First-principles data

According to r2SCAN+SOC, a (11$\bar{2}$0)-oriented surface of RhPtCu$_2$ [R3m] (t$_{film}$ = 5.3 Å) has an electronic density of states near the Fermi level (within about 0.2 eV) of 1.138 states/eV per atom. At the DFT-r2SCAN level, YMnAu$_4$ [P4/mmm] shows an electronic density of states near the Fermi level (within about 0.2 eV) of 0.307 states/eV per atom, an electron spin polarization in an energy window around E$_F$ of -9.72 % and a max. atomic spin moment m$_s$ of 4.335 Bohr magnetons.